Relaxed structures from a DFT study of interstitial Mg at the perfect screw dislocation in BN (F-43m)

They can include metastable forms and reference structures, such as a clean host or a free molecule. Learned potentials proposed many of the starting structures, and made any amorphous part.

The defect in the perfect supercell (B288MgN288), relaxed in r2SCAN:
577
Lattice="13.2641 -12.5055 0 13.2641 12.5055 0 0 0 10.2107" pbc="T T T"
N 13.266 -10.945 0.004
B 14.735 -10.433 0.008
N 14.726 -8.871 0.012
N 10.317 -8.849 0.004
B 16.194 -8.362 0.017
B 11.785 -8.336 0.007
N 7.37 -6.766 0.002
N 11.779 -6.773 0.011
N 16.177 -6.797 0.025
B 13.242 -6.258 0.019
B 17.64 -6.293 0.043
B 8.841 -6.247 0.005
N 8.841 -4.686 0.006
N 13.232 -4.692 0.025
B 5.9 -4.166 0.002
B 10.311 -4.166 0.009
B 14.685 -4.173 0.039
N 5.901 -2.605 0.004
N 10.317 -2.604 0.008
N 14.731 -2.607 0.013
B 2.954 -2.088 0.001
B 7.373 -2.084 0.006
B 11.79 -2.084 0.009
B 16.212 -2.086 0.011
N 2.953 -0.528 0.004
N 7.374 -0.524 0.007
N 11.794 -0.523 0.006
N 16.217 -0.524 0
N 20.628 -0.467 0.01
B 0.006 -0.004 0.001
B 4.425 -0.009 0.007
B 8.847 -0.002 0.006
B 13.268 -0.001 0.004
N 4.422 1.548 0.011
N 8.848 1.558 0.006
N 13.271 1.56 0.002
B 5.897 2.067 0.014
B 10.323 2.081 0.003
B 14.743 2.084 -0.001
B 23.587 2.096 0
N 5.892 3.619 0.019
N 10.325 3.639 0.003
B 7.376 4.143 0.021
B 11.799 4.165 0
B 20.635 4.18 0.001
N 7.37 5.69 0.032
B 8.878 6.237 0.04
B 17.691 6.257 -0.001
N 17.693 7.817 0
B 10.335 8.315 0.024
N 17.59 -4.71 0.081
B 19.078 -4.213 0.093
N 8.952 7.729 0.175
B 12.529 -10.423 1.28
N 12.524 -8.859 1.284
N 16.944 -8.869 1.29
B 9.579 -8.33 1.28
B 13.992 -8.344 1.288
N 9.576 -6.769 1.282
N 13.985 -6.779 1.293
N 18.411 -6.789 1.3
B 11.045 -6.251 1.287
B 15.45 -6.262 1.303
B 6.634 -6.246 1.278
N 6.635 -4.686 1.279
N 11.043 -4.688 1.289
N 15.435 -4.694 1.314
N 19.889 -4.703 1.305
B 8.106 -4.165 1.282
B 12.509 -4.168 1.295
B 16.9 -4.176 1.327
B 21.412 -4.19 1.296
N 3.694 -2.607 1.277
N 8.109 -2.604 1.282
N 12.524 -2.605 1.288
N 16.941 -2.606 1.288
N 21.383 -2.601 1.258
B 5.164 -2.086 1.28
B 9.581 -2.083 1.284
B 13.998 -2.082 1.288
B 18.425 -2.08 1.266
B 22.856 -2.083 1.262
N 0.746 -0.523 1.277
N 5.164 -0.526 1.283
N 9.584 -0.523 1.283
N 14.004 -0.522 1.282
N 18.424 -0.514 1.269
N 22.853 -0.512 1.269
B 2.216 -0.006 1.28
B 6.637 -0.006 1.285
B 11.058 -0.002 1.282
B 15.478 0.001 1.278
B 19.9 0.026 1.273
B 24.326 0.002 1.272
N 2.213 1.557 1.283
N 6.637 1.552 1.288
N 11.061 1.557 1.28
N 15.48 1.562 1.275
N 19.896 1.584 1.277
N 24.322 1.568 1.276
B 3.685 2.073 1.286
B 8.113 2.073 1.287
B 12.534 2.081 1.278
B 16.953 2.09 1.273
B 21.374 2.099 1.275
N 8.114 3.628 1.291
N 12.537 3.641 1.276
N 16.953 3.651 1.273
N 21.371 3.659 1.277
B 9.597 4.148 1.29
B 5.155 4.151 1.294
B 14.01 4.166 1.274
B 18.425 4.177 1.275
N 9.606 5.687 1.3
N 14.014 5.728 1.273
N 18.427 5.737 1.276
B 6.632 6.235 1.297
B 11.077 6.242 1.282
B 15.485 6.253 1.273
N 11.105 7.81 1.289
N 15.489 7.815 1.273
B 12.555 8.332 1.278
B 16.957 8.337 1.275
N 12.543 9.899 1.272
B 14.012 10.419 1.274
N 19.164 -2.6 2.537
N 23.599 -2.604 2.542
B 20.648 -2.078 2.53
N 20.639 -0.509 2.543
N 25.066 -0.518 2.548
B 17.688 0.009 2.544
B 22.117 0.008 2.544
N 17.688 1.571 2.547
N 22.111 1.573 2.549
B 19.162 2.099 2.548
B 16.218 4.172 2.549
N 16.221 5.733 2.549
B 13.285 6.248 2.55
N 13.297 7.813 2.549
B 10.35 8.333 2.546
B 14.758 8.335 2.55
B 11.807 10.421 2.544
N 13.269 -10.942 2.555
B 14.74 -10.425 2.559
N 10.317 -8.853 2.555
N 14.736 -8.861 2.563
B 11.787 -8.336 2.559
B 16.208 -8.344 2.567
N 7.369 -6.767 2.554
N 11.783 -6.772 2.562
N 16.203 -6.779 2.572
B 13.252 -6.254 2.568
B 17.678 -6.259 2.576
B 8.84 -6.247 2.557
N 8.84 -4.686 2.559
N 13.249 -4.69 2.572
N 17.674 -4.692 2.584
B 5.9 -4.166 2.555
B 10.31 -4.166 2.562
B 14.718 -4.17 2.578
B 19.163 -4.169 2.552
N 5.902 -2.605 2.557
N 10.317 -2.604 2.561
N 14.734 -2.605 2.566
B 2.958 -2.086 2.553
B 7.373 -2.084 2.559
B 11.79 -2.083 2.562
B 16.208 -2.08 2.561
N 2.956 -0.523 2.556
N 7.375 -0.524 2.56
N 11.794 -0.523 2.559
N 16.213 -0.519 2.555
B 0.009 -0.001 2.552
B 4.428 -0.004 2.559
B 8.848 -0.004 2.561
B 13.268 -0.001 2.557
N 4.426 1.558 2.562
N 8.85 1.555 2.562
N 13.271 1.56 2.554
B 5.9 2.077 2.564
B 10.327 2.073 2.56
B 14.743 2.084 2.552
B 23.585 2.089 2.552
N 5.898 3.64 2.567
N 10.332 3.627 2.56
N 14.746 3.645 2.55
N 19.161 3.659 2.551
B 7.377 4.157 2.564
B 11.805 4.159 2.554
B 20.634 4.178 2.552
N 7.377 5.721 2.565
N 11.814 5.72 2.553
B 8.864 6.239 2.558
B 17.691 6.258 2.551
N 8.865 7.811 2.571
N 17.694 7.818 2.552
N 14.754 9.899 2.55
B 12.532 -10.42 3.831
N 12.527 -8.856 3.834
N 16.95 -8.861 3.841
B 9.58 -8.33 3.83
B 13.999 -8.339 3.838
N 9.577 -6.769 3.833
N 13.995 -6.775 3.842
N 18.424 -6.775 3.849
B 15.468 -6.256 3.846
B 6.634 -6.246 3.83
B 11.047 -6.25 3.836
N 6.635 -4.685 3.832
N 11.046 -4.687 3.838
N 19.908 -4.686 3.801
B 8.106 -4.165 3.834
B 12.515 -4.168 3.841
B 21.412 -4.166 3.803
N 3.695 -2.605 3.83
N 8.109 -2.604 3.835
N 12.526 -2.605 3.84
N 16.952 -2.603 3.837
N 21.39 -2.595 3.807
B 5.165 -2.085 3.833
B 9.582 -2.084 3.837
B 14 -2.083 3.839
B 18.427 -2.066 3.804
B 22.869 -2.078 3.813
N 0.749 -0.52 3.828
N 5.166 -0.523 3.834
N 9.585 -0.524 3.837
N 14.004 -0.522 3.835
N 18.426 -0.506 3.815
N 22.858 -0.512 3.819
B 2.219 -0.002 3.831
B 6.638 -0.003 3.836
B 11.059 -0.004 3.836
B 15.477 0.002 3.83
B 19.906 0.016 3.815
B 24.331 0.004 3.823
N 2.216 1.562 3.834
N 6.638 1.56 3.839
N 11.063 1.553 3.834
N 15.479 1.564 3.829
N 19.9 1.578 3.821
N 24.324 1.569 3.827
B 3.689 2.08 3.837
B 8.113 2.078 3.838
B 12.536 2.079 3.832
B 16.951 2.095 3.822
B 21.375 2.096 3.824
N 8.115 3.641 3.838
N 12.541 3.639 3.829
N 16.952 3.654 3.824
N 21.372 3.658 3.827
B 5.161 4.164 3.843
B 9.596 4.154 3.831
B 14.013 4.165 3.827
B 18.425 4.18 3.825
N 9.602 5.715 3.824
N 14.019 5.727 3.826
N 18.426 5.739 3.828
B 6.641 6.249 3.832
B 11.082 6.245 3.821
B 15.488 6.253 3.826
N 11.101 7.812 3.81
N 15.495 7.816 3.826
B 12.563 8.335 3.817
B 16.96 8.338 3.829
N 12.551 9.901 3.82
B 14.018 10.421 3.825
N 15.468 -4.691 3.852
B 16.945 -4.167 3.853
B 19.187 -4.145 5.028
N 8.923 7.819 5.024
N 13.271 -10.94 5.107
B 14.742 -10.425 5.11
N 14.738 -8.861 5.114
N 10.318 -8.85 5.106
B 11.788 -8.335 5.109
B 16.211 -8.344 5.117
N 7.37 -6.765 5.106
N 11.784 -6.772 5.111
N 16.207 -6.777 5.123
B 13.252 -6.255 5.114
B 17.685 -6.256 5.127
B 8.841 -6.246 5.108
N 8.842 -4.685 5.111
N 13.25 -4.69 5.115
N 17.699 -4.691 5.144
B 5.9 -4.165 5.108
B 10.312 -4.165 5.113
B 14.718 -4.172 5.117
N 5.902 -2.605 5.109
N 10.318 -2.604 5.113
N 14.74 -2.607 5.117
N 19.174 -2.575 5.069
N 23.619 -2.596 5.084
B 2.958 -2.085 5.106
B 7.373 -2.084 5.111
B 11.791 -2.084 5.114
B 16.216 -2.086 5.112
B 20.673 -2.055 5.079
N 2.957 -0.523 5.108
N 7.375 -0.523 5.112
N 11.795 -0.524 5.113
N 16.217 -0.52 5.107
N 20.647 -0.495 5.088
N 25.073 -0.514 5.099
B 0.012 0.001 5.104
B 4.428 -0.004 5.11
B 8.848 -0.002 5.112
B 13.268 -0.001 5.111
B 17.685 0.028 5.087
B 22.127 0.019 5.095
N 4.427 1.559 5.113
N 8.85 1.559 5.112
N 13.272 1.56 5.109
N 17.687 1.581 5.094
N 22.116 1.58 5.099
B 5.901 2.08 5.115
B 10.327 2.075 5.108
B 14.744 2.084 5.106
B 19.163 2.107 5.094
B 23.589 2.094 5.103
N 5.899 3.647 5.119
N 10.332 3.63 5.103
N 14.747 3.646 5.105
N 19.161 3.663 5.099
B 7.379 4.165 5.113
B 11.805 4.16 5.103
B 16.218 4.172 5.103
B 20.635 4.182 5.102
N 7.382 5.734 5.11
N 11.814 5.722 5.096
N 16.221 5.733 5.104
B 8.881 6.244 5.088
B 13.285 6.25 5.099
B 17.691 6.258 5.104
N 13.298 7.814 5.094
N 17.694 7.819 5.106
B 10.381 8.337 5.069
B 14.759 8.336 5.1
N 14.754 9.9 5.102
B 11.817 10.426 5.094
N 20.067 -4.635 6.223
B 21.529 -4.162 6.274
N 21.438 -2.557 6.342
B 18.431 -1.999 6.324
N 11.12 7.814 6.346
B 12.532 -10.42 6.383
N 12.524 -8.857 6.385
N 16.946 -8.869 6.393
B 9.582 -8.325 6.382
B 13.991 -8.348 6.388
N 9.579 -6.766 6.385
N 13.982 -6.782 6.39
N 18.413 -6.764 6.411
B 15.444 -6.276 6.391
B 6.634 -6.246 6.382
B 11.048 -6.249 6.387
N 6.636 -4.685 6.384
N 11.047 -4.687 6.389
N 15.435 -4.7 6.389
B 8.107 -4.165 6.386
B 12.515 -4.168 6.39
B 16.897 -4.197 6.408
N 3.694 -2.606 6.383
N 8.11 -2.604 6.388
N 12.527 -2.606 6.391
N 16.969 -2.615 6.403
B 5.164 -2.085 6.385
B 9.582 -2.083 6.389
B 14.001 -2.085 6.391
B 22.891 -2.059 6.361
N 0.749 -0.521 6.38
N 5.165 -0.524 6.386
N 9.585 -0.522 6.389
N 14.006 -0.523 6.388
N 18.423 -0.471 6.352
N 22.873 -0.491 6.369
B 2.218 -0.005 6.384
B 6.637 -0.004 6.388
B 11.059 -0.002 6.388
B 15.48 0 6.384
B 24.338 0.013 6.375
B 19.916 0.059 6.358
N 2.214 1.557 6.386
N 6.637 1.558 6.389
N 11.061 1.558 6.387
N 15.481 1.563 6.382
N 19.9 1.602 6.365
N 24.329 1.576 6.379
B 3.688 2.074 6.389
B 8.111 2.08 6.389
B 12.535 2.082 6.385
B 16.952 2.093 6.377
B 21.381 2.112 6.374
N 8.111 3.643 6.388
N 12.538 3.643 6.382
N 16.954 3.653 6.379
N 21.374 3.666 6.378
B 5.162 4.157 6.397
B 9.597 4.154 6.374
B 14.01 4.167 6.381
B 18.426 4.179 6.378
N 9.608 5.694 6.355
N 14.014 5.729 6.379
N 18.427 5.738 6.381
B 11.082 6.246 6.367
B 6.656 6.26 6.387
B 15.485 6.254 6.38
N 15.489 7.816 6.38
B 12.563 8.335 6.365
B 16.957 8.338 6.382
N 12.55 9.903 6.373
B 14.015 10.421 6.379
B 19.438 -3.75 7.16
N 8.978 7.749 7.444
N 23.602 -2.593 7.641
N 19.278 -2.392 7.575
B 20.734 -1.912 7.631
N 20.671 -0.401 7.621
B 22.145 0.063 7.647
B 8.884 6.253 7.616
B 10.356 8.324 7.612
N 13.265 -10.948 7.66
B 14.73 -10.439 7.664
N 14.717 -8.886 7.667
N 10.322 -8.842 7.659
B 16.176 -8.388 7.671
B 11.789 -8.332 7.663
N 16.141 -6.851 7.676
N 7.371 -6.765 7.659
N 11.783 -6.771 7.665
B 17.579 -6.384 7.701
B 13.246 -6.257 7.668
B 8.842 -6.246 7.661
N 8.842 -4.685 7.663
N 13.244 -4.692 7.67
B 5.899 -4.166 7.66
B 10.312 -4.165 7.665
B 14.701 -4.173 7.676
N 5.901 -2.605 7.662
N 10.318 -2.604 7.665
N 14.737 -2.61 7.668
B 2.955 -2.087 7.659
B 7.373 -2.084 7.663
B 11.791 -2.084 7.666
B 16.215 -2.089 7.667
N 2.954 -0.526 7.661
N 7.374 -0.523 7.664
N 11.795 -0.523 7.665
N 16.219 -0.523 7.66
N 25.07 -0.514 7.653
B 0.007 -0.004 7.657
B 4.426 -0.007 7.663
B 8.847 -0.001 7.665
B 13.269 -0.001 7.663
B 17.689 0.017 7.651
N 4.423 1.552 7.666
N 8.848 1.56 7.664
N 13.271 1.56 7.661
N 17.691 1.574 7.654
N 22.128 1.607 7.651
B 5.898 2.072 7.666
B 10.324 2.082 7.663
B 14.744 2.084 7.659
B 19.164 2.106 7.651
B 23.595 2.107 7.656
N 5.893 3.632 7.67
N 10.326 3.641 7.659
N 14.746 3.646 7.657
N 19.162 3.662 7.655
B 7.372 4.165 7.665
B 11.8 4.166 7.657
B 16.217 4.172 7.656
B 20.636 4.182 7.657
N 7.363 5.742 7.67
N 11.805 5.727 7.653
N 16.22 5.733 7.657
B 13.276 6.252 7.655
B 17.691 6.257 7.657
N 13.283 7.814 7.653
N 17.693 7.818 7.659
B 14.75 8.335 7.657
N 14.749 9.898 7.657
B 11.804 10.423 7.651
N 17.383 -4.858 7.76
B 18.692 -4.582 8.067
B 12.531 -10.419 8.938
N 12.522 -8.858 8.941
N 16.923 -8.901 8.95
B 13.985 -8.352 8.946
B 9.582 -8.326 8.937
N 9.578 -6.766 8.939
B 6.634 -6.246 8.936
B 11.046 -6.249 8.943
N 6.636 -4.686 8.937
N 11.045 -4.687 8.944
B 8.107 -4.165 8.939
B 12.511 -4.168 8.948
Mg 21.302 -4.176 8.912
N 3.692 -2.607 8.936
N 8.109 -2.604 8.94
N 12.526 -2.606 8.944
N 16.953 -2.629 8.932
N 21.386 -2.339 8.906
B 5.164 -2.086 8.938
B 9.582 -2.083 8.941
B 13.999 -2.085 8.945
B 18.446 -2.068 8.925
B 22.857 -2.028 8.922
N 0.743 -0.527 8.935
N 5.164 -0.526 8.94
N 9.584 -0.522 8.941
N 14.005 -0.523 8.939
N 18.432 -0.508 8.926
N 22.884 -0.462 8.927
B 2.212 -0.011 8.938
B 6.637 -0.005 8.941
B 11.058 -0.001 8.94
B 15.48 -0.001 8.936
B 19.913 0.045 8.928
B 24.338 0.023 8.931
N 2.206 1.546 8.941
N 6.636 1.556 8.943
N 11.06 1.559 8.938
N 15.481 1.562 8.934
N 19.9 1.593 8.93
N 24.332 1.583 8.934
B 3.675 2.058 8.945
B 8.111 2.08 8.941
B 12.534 2.083 8.936
B 16.953 2.091 8.932
B 21.38 2.109 8.932
N 8.109 3.643 8.941
N 12.536 3.644 8.934
N 16.954 3.651 8.932
N 21.373 3.664 8.934
B 9.588 4.17 8.936
B 14.008 4.168 8.933
B 18.426 4.178 8.933
N 9.592 5.731 8.932
N 14.012 5.729 8.932
N 18.427 5.737 8.934
B 11.063 6.253 8.93
B 15.483 6.253 8.932
N 11.067 7.81 8.926
N 15.487 7.815 8.932
B 12.535 8.334 8.929
B 16.956 8.337 8.934
N 12.538 9.899 8.93
B 14.008 10.417 8.933
N 18.355 -6.878 8.969
N 13.972 -6.787 8.952
B 15.425 -6.284 8.964
N 15.383 -4.704 8.988
B 16.811 -4.204 9.03
B 5.129 4.107 8.958
B 6.574 6.141 9
N 19.596 -4.9 9.091
N 19.161 -2.616 10.19
N 23.588 -2.602 10.203
B 20.655 -2.026 10.186
N 25.066 -0.517 10.209
B 17.692 0.008 10.207
B 22.121 0.027 10.206
N 17.69 1.57 10.207
N 22.113 1.585 10.21
B 19.163 2.102 10.209
N 14.746 3.645 10.209
N 19.161 3.66 10.21
B 16.217 4.171 10.208
N 11.803 5.726 10.209
N 16.22 5.732 10.208
B 13.275 6.251 10.207
N 13.281 7.813 10.206
B 14.749 8.335 10.207
N 14.748 9.897 10.209
B 11.796 10.418 10.204
